Simulation summary

α-PbF2 (Pnma), (001) surface, 15.7 Å film by PBE → electron affinity χ 2.1 eV
anatase HfO<sub>2</sub>, (001) surface plane, 13.2 Å slab by r2SCAN → electron affinity χ 2.2 eV [measured: HfO2 (phase not stated): electron affinity 2.7 eV]
LiGaS<sub>2</sub> (No. 156), (11-20) surface plane, 7.6 Å slab by PBEsol → electron affinity χ 4.1 eV
SnSi<sub>4</sub>C<sub>3</sub>Ge<sub>2</sub> (No. 160), (11-20) surface plane, 3.5 Å slab by PBEsol → electron affinity χ 4.1 eV
4H-SiC, (10-10) surface plane, H-terminated 8.0 Å slab by HSE06@PBE → electron affinity χ 1.9 eV
CsCNS, (100) thin film, ~8 Å thick, outermost S replaced by Te by PBE+D3(BJ) → electron affinity χ 1.5 eV
Bi<sub>3</sub>SbTe<sub>6</sub> (No. 8), 2D form, N = 2 layers by PBE+D3(BJ) (remark: doubtful) → electron affinity χ 4.4 eV
Cd<sub>2</sub>PCl (No. 156), (11-20) surface plane, 6.4 Å slab by PBE → electron affinity χ 3.9 eV
1T-SnSe<sub>2</sub>, 2D form, N = 2 layers by PBE+D3(BJ) → electron affinity χ 5.3 eV [measured: SnSe2 (P-3m1): electron affinity 5.18 eV (n-type)]
2H beta-GaSe, 2D form, N = 2 layers by r2SCAN+D3(BJ) → electron affinity χ 3.8 eV [measured: GaSe (phase not stated): electron affinity 3.35 eV]
2H-WTe<sub>2</sub>, 2D form, 1-layer-thick film by PBE → electron affinity χ 3.5 eV
H3OCl, S substituting for O in a sheet, 1 in 4 by PW91 (remark: doubtful) → electron affinity χ 2.1 eV
CsCl, (001) thin film, ~14 Å thick, outermost Cs replaced by Rb by PBEsol → electron affinity χ 1.4 eV
ZnWO<sub>4</sub> (No. 13), (010) surface plane, 11.4 Å slab by PBEsol → electron affinity χ 4.2 eV
InAl<sub>4</sub>P<sub>3</sub>As<sub>2</sub> (No. 160), (11-20) surface plane, 4.0 Å slab by LAK → electron affinity χ 3.5 eV
Ga<sub>2</sub>Al<sub>2</sub>PN<sub>3</sub> (No. 42), (110) surface plane, 9.5 Å slab by PBE → electron affinity χ 3.5 eV